{"compound": "electron-impact dissociative attachment of TeO2Cl2 gas forming TeO2Cl and Cl⁻", "method": "PBE0-D3(BJ)//ωB97X-D3(BJ)", "remark": "not checked against measurements", "thermochemical threshold at 0 K [eV]": -1.31}
{"compound": "polar o-phase (Pca21) Hf0.5Zr0.5O2 (001) film with 4 layers of metal ions and vacuum on both sides", "system": "polar axis c, Hf and Zr in alternate planes, with 2 × (O replaced by 2 F) on each face per 26 Å² cell, faces named by its polarization as cut", "method": "PBEsol on r2SCAN+rVV10 geometries", "remark": "not checked against measurements; the film left that phase as it relaxed, and what it became depends on the search", "slab excess energy over the bulk crystal and isolated HF and H2O at 0 K, divided by the combined area of both faces [J/m2]": -1.369, "ΔE vs. bulk m-phase (P21/c) and free HF and H2O at 0 K [meV per cation]": -509.0, "E_vac at the face with positive polarisation charge referenced to E_vac at the face with negative polarisation charge [eV]": 0.00}
{"compound": "rhombohedral Sb2Te3", "space_group": "R-3m", "system": "interstitial Cr", "method": "HSE06", "remark": "a lower state may be missing; a charge may not be stable; a further charge may be stable; this method missed its lab check", "maximum stable charge state, q_max [e]": 2}
{"compound": "interstitial O in a TiN(001)/m-ZrO2(010)/TiN(001) stack", "system": "4.1 Å inside the electrode from interface 1, 9.2×10¹³ per cm²", "method": "HSE06", "remark": "one site in one model; the defect moves or rebonds away from this site; only metastable here; not checked against measurements", "defect formation energy for electrons exchanged with the electrode Fermi level, with respect to O2 molecules [eV]": 1.60}
{"compound": "surface step CH3OH* + O* → CH3O* + OH* on the (110) face of tungsten", "method": "rev-vdW-DF2", "remark": "this method missed its lab check; a lower minimum lies just before the saddle", "activation barrier with respect to the separately adsorbed reactants [eV]": 0.31}
{"compound": "Al(OMe)3 adsorbed on hydroxylated α-Al2O3(0001), with 15.3 bridging OH per nm²", "system": "coverage 0.73 per nm², intact", "method": "r2SCAN+rVV10", "net charge of the adsorbed species by Bader partitioning [e]": 0.04, "vacuum level shift upon adsorption [eV]": 0.19}
{"compound": "single tungsten atom on free-standing graphene with a V2(555-777) defect", "method": "r2SCAN+rVV10", "remark": "this method missed its lab check", "E_bind at the most favourable binding site, free-atom reference, positive when bound [eV]": 2.97, "ΔETS for atom permeation, referenced to the gas-phase atom [eV]": -0.35, "energy change on moving one W atom from the bulk to its most stable site [eV]": 5.39, "energy of the penetration transition state referenced to bulk W [eV]": 8.01, "lowest-energy-site energy with respect to an adatom on the pristine monolayer [eV]": -2.38, "relative energy of the pass-through transition state (zero: adatom on pristine sheet) [eV]": 0.24}
{"compound": "α-GaN", "system": "pair made of a Ga-site vacancy and the H interstitial, charge +1, spin 3/2, about Cs symmetry, nucleus: Ga with 4 N at 1.93 to 1.95 Å, 1.95 Å from the atom with the most spin, mean of 2 alike", "method": "PBEsol on HSE06 geometries", "remark": "a state with opposed spins is lower; the ground state is unsure", "⁶⁹Ga nuclear quadrupole coupling eQV_zz/h [MHz]": 8.01, "spin density integrated over the atom's Voronoi cell [electrons]": 0.001}
{"compound": "amorphous oxide with a metal composition of In:Ga:Zn = 2:3:1", "system": "O atom (bonded to 2 In, 1 Ga and 1 Zn; to 2 In and 1 Zn without the defect; 3.63 Å from the defect) at an O vacancy holding one H (charge -1; as H on metal; the missing O was bonded to 2 In and 1 Ga; nearest metals Ga at 1.8 Å, In at 2.2 Å, In at 2.2 Å, Ga at 3.4 Å and In at 3.5 Å)", "method": "LAK on r2SCAN geometries", "remark": "such values missed their lab check; a learned potential made the glass; it may ionize in a larger cell; metals trap two of the electrons, and in HSE06 such forms are almost never as stable as charge +1; includes a lasting rearrangement of the glass; the sign means little, as η is near 1", "nuclear quadrupole coupling constant C_Q of ¹⁷O [MHz]": -3.04}
{"compound": "a free-standing (010) film of 6 cation layers cut from polar orthorhombic (Pca21) HfO2", "system": "polar axis c, with 1 × (O replaced by 2 Cl) on each face per 26 Å² cell", "method": "one-shot HSE06 on r2SCAN+rVV10 orbitals and geometries", "remark": "this method missed its lab check; the k-mesh can miss a band edge", "ionisation energy from the bulk band edge (mean of both faces) [eV]": 9.67}
{"compound": "elementary step MoO2Br* + * → MoOBr* + O* on Mo(111)", "method": "r2SCAN+rVV10//rev-vdW-DF2", "remark": "the same calculation in rev-vdW-DF2 missed its lab check", "activation energy (Ea) relative to the adsorbed reactant state [eV]": 0.97}
{"compound": "pre-reactive complex for gas-phase ligand exchange between SiH2I2 and Al(C2H5)3 to form SiHI2CH2CH3 and AlH(C2H5)2", "system": "singlet", "method": "ωB97X-D3(BJ)", "Si–H distance (bond broken in the reaction) [Å]": 1.47, "Mayer bond index of the Si-H bond that the reaction cleaves": 0.93, "Al–C distance (bond broken in the reaction) [Å]": 1.97, "Mayer bond index of the Al-C bond that the reaction cleaves": 1.03, "d(Si–C) for the bond formed by the reaction [Å]": 3.79, "Si-C Mayer bond order (bond formed by the reaction)": 0.00}
{"compound": "NH2 adsorbed on the clean InP(110) surface", "system": "coverage 0.68 per nm², intact", "method": "rev-vdW-DF2//r2SCAN+rVV10", "remark": "the same calculation in r2SCAN+rVV10 missed its lab check", "Ead (negative values indicate attraction to the surface) [eV]": -1.88}
{"compound": "3C-GaP", "system": "Cu replacing Ga, charge -2, no free-carrier scattering, 1e20 defects/cm³", "method": "PBEsol (partly with r2SCAN force constants) + T-matrix and Boltzmann transport", "remark": "the same calculation in r2SCAN missed its lab check on dopants that give free carriers; the defect's scattering is probably a little low; the change in the bonds probably reaches beyond the atoms calculated", "phonon thermal conductivity at 200 K [W/m-K]": 120, "phonon thermal conductivity at 400 K [W/m-K]": 55.7, "phonon thermal conductivity at 600 K [W/m-K]": 34.3}
{"compound": "dissociation of PCl2(SH) into PCl(SH) and Cl in the gas phase", "method": "r2SCAN-D4//ωB97X-D3(BJ)", "remark": "not checked against measurements", "D_0 [eV]": 3.20}
{"compound": "CHCHCCHCHCHC/Rh(111)", "method": "rev-vdW-DF2", "d_min(C–Rh), adsorbate C to surface Rh [Å]": 1.96, "longest C-C bond length in the adsorbate [Å]": 1.46}
{"compound": "6-atom Cu cluster on H-covered Si(100)-(2×1), each dimer atom bearing one H", "system": "lowest form found, unreacted with the surface", "method": "PBEsol", "remark": "the same calculation in r2SCAN+rVV10 missed its lab check; rests on an intact structure that is metastable against reacting with the surface; the flat form isn't level", "formation energy per atom relative to the bulk metal [eV]": 1.05, "cluster binding energy per atom with respect to atoms in vacuum (> 0 if bound) [eV]": 3.02, "binding energy relative to separate adsorbed clusters of 4 and 2 atoms (positive if bound) [eV]": 1.08, "binding energy relative to separate adsorbed clusters of 3 and 3 atoms (positive if bound) [eV]": 1.22}
{"compound": "(Al, Ta) co-doped rutile TiO2 with 1 Al and 1 Ta on Ti sites in 8 formula units", "system": "lowest arrangement found, stress-free, space group Cm, the ideal rutile cell's axes a ≤ b", "method": "r2SCAN+rVV10", "remark": "not checked against measurements; the cell is polar, so this may be a frozen ferroelectric's response; undoped rutile TiO2 comes out much too soft; includes local shifts around the defects", "ionic polarization calculated from formal charges [μC/cm²]": 6.6}
{"compound": "Sc_Li defect at the (11-20) 180° domain wall in R3c LiNbO3", "system": "the Y wall, charge +2, defect at (0.25, 0.25, 0.25) of the non-polar parent's rhombohedral cell, one defect per 82 Å² of wall", "method": "LDA on r2SCAN+rVV10 geometries", "remark": "not checked against measurements; uncorrected for its images' field, which can attract the wall", "energy barrier for the DW to step through the point defect, easy direction of motion [eV]": 0.559, "migration barrier for the domain-wall step through the defect, harder direction [eV]": 0.581, "overall barrier to wall passage through the defect, lower-barrier direction [eV]": 0.636, "overall energy barrier for the domain wall to pass the defect, harder direction [eV]": 0.656}
{"compound": "organosilicate glass (SiCOH) with CH3/Si = 2/3 (Si27C18O45H54 model)", "system": "reaction Si-O + NH3 → Si-NH2 + H-O of one molecule with one Si-O bond, at one 1.61 Å bond picked as typical, with the attacked Si bonded to 4 O, and the leaving O to 2 Si at an angle of 139° to the bond", "method": "transition-state theory on r2SCAN+rVV10", "remark": "not checked against measurements; the glass is a bond-switching model; may be several orders of magnitude too high; no tunnelling or back reaction", "log10 of the first-order rate constant in s⁻¹ at 25 °C for a molecule adjacent to the bond": -20.0, "base-10 logarithm of the per-bond reaction rate in s⁻¹ under equilibrium with the gas phase (p = 1 bar, T = 25 °C)": -23.6}
{"compound": "amorphous oxide with a metal composition of In:Ga:Zn = 3:1:2", "system": "O atom (bonded to 4 In; 3.99 Å from the defect) at interstitial H (charge +1; as a hydroxyl; nearest metals Ga at 2.4 Å, In at 2.6 Å, In at 2.6 Å, Zn at 2.7 Å and In at 2.8 Å)", "method": "r2SCAN", "remark": "such values missed their lab check; a learned potential made the glass", "nuclear quadrupole coupling constant C_Q of ¹⁷O [MHz]": 3.34, "quadrupole asymmetry parameter η": 0.16}
{"compound": "single Cu adatom on the Co_0.75Ga_0.25 top layer of Co(0001)", "method": "RPBE", "remark": "the added element's arrangement is assumed", "nearest-neighbour distance to Co at the saddle point for the most facile hop [Å]": 2.31, "saddle-point height over the outermost atom of the clean surface, lowest-energy hopping path [Å]": 1.66, "Bader partial charge at the lowest-barrier hop's transition state [e]": 0.01, "unsigned Hirshfeld spin moment of the adatom in the transition state for the easiest hop [Bohr magnetons]": 0.02}
{"compound": "4H-SiC", "system": "Ca replacing C, 4H polytype, hexagonal (h) C site, charge -1, 1 unpaired electron, Ca relaxed off the site, no free-carrier scattering, 1e20 defects/cm³, averaged over directions", "method": "r2SCAN + T-matrix and Boltzmann transport", "remark": "this method missed its lab check on dopants that give free carriers; the defect's scattering is probably a little low; leaves out scattering by the defect's spin or reorientation; rough, as an atom is too loosely held to be harmonic; its structure depends on the supercell's size", "lattice thermal conductivity suppression (1 − κL/κL,0) at 300 K [%]": 66, "defect-induced thermal resistivity at 300 K [m K/kW]": 4.6}
{"compound": "a-Si4O5N2", "system": "one Kr atom, at one cell's bottleneck, in a ring of 6 Si, 1 N and 5 O atoms, centred 1.96 Å from the nearest atom of the undisturbed glass, closest contact Kr to O 2.61 Å", "method": "PBE0-D3(BJ) on r2SCAN+rVV10 geometries", "remark": "not checked against measurements; a learned potential made the glass", "permeation barrier (highest point on the lowest-barrier path through the glass, relative to the free gas) [eV]": 3.05, "migration energy Em (deepest site to the peak of the lowest-barrier path across the glass) [eV]": 3.32}